Simulation summary

Within r²SCAN, a lead dopant on a zinc site (PbZn) in ZnSe (charge +2, atom: Se with 3 Zn at 2.53 Å and 1 Pb at 2.66 Å, 2.7 Å from the defect) is found to have a ground-state Bader charge of Se of -0.66 e.